PET-OMat-S (machine-learned potential) run on monoclinic ordered Ba0.25Sr0.5Ca0.25Se [P2/m, no. 10], Sb(Se) (next to 2 Ba, 1 Ca and 3 Sr), on 1 of 16 sublattice sites finished: substitution energy = 3.15 eV
r2SCAN run on orthorhombic ordered SrYCuSe0.5S0.5Te2 [Amm2, no. 38] finished: formation enthalpy = -1.57 eV atom⁻¹
PBEsol run on monoclinic NiPd (001) surface [C2/m, no. 12], 4.3 Å thick film finished: DOS within ~0.2 eV of EF = 1.682 states/eV per atom, spin polarisation near the Fermi level = -68.69 %, maximum site-projected spin moment = 0.803 μ_B
r2SCAN run on La2MnRh3Sb4 [P-4m2] finished: DOS within ~0.4 eV of EF = 0.455 states/eV per atom, spin polarisation near the Fermi level = -2.18 %, maximum site-projected spin moment = 4.072 μ_B
r2SCAN run on rhombohedral Ni2PtGe4 (10-11) surface [R-3m, no. 166], 9.8 Å thick film finished: E_surf = 1.07 J m-2
HISS run on rhombohedral ordered Mg0.25Cd0.5Zn0.25S (11-20) surface [R3m, no. 160], 10.0 Å thick film finished: theoretical smallest direct gap = 3.527 eV
N12 run on monoclinic Sn2TiZr2Se10 [C2/m, no. 12], 2D form, 2-layer-thick film finished: conduction band minimum below the vacuum level = 5.20 eV
PET-OMat-S (machine-learned potential) run on tetragonal GaY2Si2 [P4/mbm, no. 127], Y(Ga)[0], 30-atom simulation cell, with respect to the elemental phases finished: formation enthalpy = 0.46 eV
OFR2 run on anti-Th3P4-type Y4Sb3, Si(Sb), on 1 of 12 sublattice sites (remark: doubtful: it includes the strain energy of another functional's geometry) finished: substitution energy = 0.83 eV
r2SCAN run on orthorhombic AlAu2Sr2 (100) surface [Fdd2, no. 43], 10.8 Å thick film finished: mean nearest-neighbour (NN) spacing = 2.814 Å, geometric slab thickness excluding atomic radii = 10.20 Å, shortest interatomic distance = 2.533 Å
LDA run on monoclinic ordered W0.5Mo0.5O3 [Pm, no. 6], N(O) (site 1 of 6), on 1 of 24 sublattice sites (remark: doubtful) finished: net spin magnetic moment per cell = 1 μ_B, maximum site-projected spin moment = 0.654 μ_B
rVV10 run on triclinic MoNbS3Se [P1, no. 1] finished: DOS within ~0.4 eV of EF = 0.595 states/eV per atom